Q: What does DFT-LDA give for HfTaMn2 (P4/mmm) (remark: doubtful: it includes the strain energy of another functional's geometry)?
A: The formation energy per atom is -0.23 eV/atom.

Q: What does HSE06 hybrid DFT give for monoclinic Cd2Zn4S2TeSe3 (Cm, no. 8)?
A: The formation energy per atom is -0.78 eV/atom.